Computed values

Task: estimate the AM05 result for the (11-20) surface of InAl2Sb3 (P3m1) (4.5 Å film).
Answer: electron affinity (EA) 3.45 eV

As measured, SiO2 (amorphous) has an electron affinity of 0.9 eV (300 K, approximate).
Task: estimate the LDA result for α-cristobalite silicon dioxide (0 0 1) (P4<sub>1</sub>2<sub>1</sub>2, no. 92) (slab thickness = 6.8 Å).
Answer: electron affinity (EA) 4.55 eV

Task: estimate the HSE06@PBE result for GeSiO<sub>4</sub> (0 1 0) (Cmmm, no. 65) (slab thickness = 6.1 Å).
Answer: electron affinity (EA) 4.97 eV

Task: estimate the GGA-PBE result for the (100) surface of InGaS2 (Pmn21) (7.6 Å film).
Answer: electron affinity (EA) 4.50 eV